First-principles data

Compound & Space group & System & Functional & Remark & Result & experiment \\
\hline
(100)-oriented Co$_{4}$Ni$_{5}$ surface & I4/mmm & thickness t = 7.4 Å & PBEsol & - & work function 4.58 eV & - \\
Ba2Au4In3Sb & C222 & Pb substituting for In (5-fold site), 1 in 9 & rev-vdW-DF2 & - & density of states within about 0.4 eV of the Fermi level 0.520 states/eV per atom & - \\
HBiSe$_{2}$O$_{6}$ & Cc & 2D form, thickness of 3 layers & HSE06+D3 & doubtful & electron affinity 1.88 eV & - \\
(100)-oriented Si$_{2}$CSn surface & Fmm2 & thickness t = 16.5 Å & r2SCAN+SOC & doubtful: it includes the strain energy of another functional's geometry & surface energy 1.03 J/m² & - \\
CrVO4-type AlPO$_{4}$ & - & point defect Ge$_{\mathrm{P}}$, sublattice concentration 1/8 & r2SCAN+D3(BJ)-ATM & - & net spin moment of the cell 1 μB; largest spin moment on one atom 0.291 μB & - \\
(100)-oriented Mg$_{2}$CdZn$_{2}$S$_{5}$ surface & I$\bar{4}$m2 & thickness t = 3.9 Å & HSEsol & doubtful: it includes the strain energy of another functional's geometry & surface energy 0.47 J/m² & - \\
Mg$_{3}$Pt$_{3}$In$_{2}$ & P6$_{3}$/mcm & point defect Ne$_{\mathrm{i}}^{0}$, 32 atoms per supercell & r2SCAN & - & largest shift of a host atom 0.204 Å & - \\
CrCo$_{4}$ & I4/m & - & SevenNet-0 (machine-learned potential) & - & bulk modulus 140 GPa & - \\
Mg4FeCu15In4 & R3m & - & PBEsol & - & density of states within about 0.4 eV of the Fermi level 0.469 states/eV per atom; spin polarisation near the Fermi level -11.95 %; largest spin moment on one atom 2.487 μB & - \\
PdCo$_{7}$Si$_{2}$Ge$_{2}$ & Pm & point defect Vac$_{\mathrm{Co}}^{0}$ (site 5 of 7), 24-atom simulation cell, with respect to the elemental phases & PBEsol & - & formation energy 1.37 eV & - \\
TlMnSbI$_{6}$ & P312 & - & PBEsol & - & elastic constant C33 15.03 GPa; elastic constant C44 7.33 GPa; largest spin moment on one atom 4.441 μB; Poisson's ratio (Hill average) 0.335; longitudinal speed of sound in a polycrystal 2.115 km/s; transverse speed of sound in a polycrystal 1.053 km/s & - \\
W2VReS8 & Imm2 & neutral H interstitial, 24-atom cell & r2SCAN+rVV10 & - & calculated widest gap near the Fermi level 0.487 eV; calculated gap between filled and empty levels 0.000 eV & - \\
Y2Ni4SnGe3 & P-4m2 & neutral Ge-on-Ni antisite (site 2 of 3), 30-atom cell & HISS & - & density of states within about 0.4 eV of the Fermi level 0.315 states/eV per atom & - \\
BaMoF6 & R-3m & (11-20) surface, 11.2 Å film & PBEsol & - & surface energy 0.13 J/m² & - \\
Cu2Sb2SeSTe2 & P2/m & - & HSEsol & - & calculated band gap 0.80 eV & - \\
BaFe2Se4 & I4/m & (100) surface, 11.5 Å film & LDA & doubtful & work function 5.06 eV & - \\
Mg6STe4Se & C2 & - & r2SCAN & doubtful & mean electron effective mass 0.26 electron masses & - \\
V$_{4}$AgGaC$_{2}$ & P$\bar{6}$m2 & point defect B$_{\mathrm{C}}$, sublattice concentration 1/8 & LDA & - & density of states within about 0.4 eV of the Fermi level 0.588 states/eV per atom & - \\
Rb$_{2}$RhF$_{6}$ & P$\bar{3}$m1 & point defect Vac$_{\mathrm{Rb}}^{0}$, 27 atoms per supercell & r2SCAN & - & net spin moment of the cell 4 μB; largest spin moment on one atom 0.803 μB & - \\
Rb$_{3}$NiO$_{2}$ & P4$_{2}$/mnm & point defect Rh$_{\mathrm{Ni}}$, sublattice concentration 1/4 & HSE06 & doubtful: two programs disagree under PBEsol & substitution energy 0.73 eV & - \\
CuTiGe & P6$_{3}$mc & point defect Cu$_{\mathrm{Ge}}^{0}$, 36-atom simulation cell, with respect to the elemental phases & LDA & doubtful: it includes the strain energy of another functional's geometry & formation energy 1.15 eV & - \\
MgNiF$_{5}$ & C2/c & point defect O$_{\mathrm{i}}^{0}$, 28 atoms per supercell & HSE06 & not the ground state & calculated widest gap near the Fermi level 2.380 eV; calculated gap between filled and empty levels 2.380 eV; net spin moment of the cell 4 μB; largest spin moment on one atom 0.936 μB & - \\
TaVSi & Pnma & (001) surface, 11.8 Å film & PBEsol & - & surface energy 3.09 J/m² & - \\
V8N & P42/mnm & (100) surface, 4.3 Å film & r2SCAN & - & surface energy 2.97 J/m² & - \\
α-BaZrP$_{2}$O$_{8}$ & - & point defect Vac$_{\mathrm{O}}^{0}$ (site 1 of 3), 36 atoms per supercell & HSE06 & - & mean outward shift of the defect site's first shell of neighbours -0.375 Å; largest shift of a host atom 0.384 Å & - \\
scheelite-type LuVO$_{4}$ & I4$_{1}$/a & point defect Ag$_{\mathrm{Lu}}$, sublattice concentration 1/8 & HSE06 & - & calculated widest gap near the Fermi level 2.359 eV; calculated gap between filled and empty levels 1.582 eV & undoped LuVO4 (I41/amd): band gap 3.8 eV (single crystal) \\
BaCu2O2 & I41/amd & Y substituting for Ba, 1 in 6 & r2SCAN & - & substitution energy -0.02 eV & - \\
SrN$_{6}$ & Fddd & point defect S$_{\mathrm{N}}$ (3-fold site), sublattice concentration 1/36 & r2SCAN & - & net spin moment of the cell 1 μB; largest spin moment on one atom 0.189 μB & - \\
H$_{6}$AlO$_{4}$I & C2/c & point defect Ge$_{\mathrm{Al}}$, sublattice concentration 1/4 & PBEsol+D3(BJ) & - & net spin moment of the cell 1 μB; largest spin moment on one atom 0.377 μB & - \\
Heusler Co2MnGa & Fm-3m & Zn substituting for Co, 1 in 16 & PBEsol & - & lattice constant a 5.658 Å; mean distance from the doped site to its 8 nearest neighbours 2.498 Å; change in volume per atom 1.328 % & - \\
ordered PbS$_{0.625}$Se$_{0.375}$ & P2/m & point defect Te$_{\mathrm{Se}}$ (site 1 of 2), sublattice concentration 1/6 & r2SCAN & - & lattice constant a 7.450 Å; lattice constant b 8.583 Å; lattice constant c 7.447 Å; mean distance from the doped site to its 6 nearest neighbours 3.150 Å; change in volume per atom 1.136 % & - \\
(010)-oriented CuInGa$_{3}$ surface & P2$_{1}$/m & thickness t = 3.9 Å & PBEsol & doubtful & density of states within about 0.2 eV of the Fermi level 0.324 states/eV per atom & - \\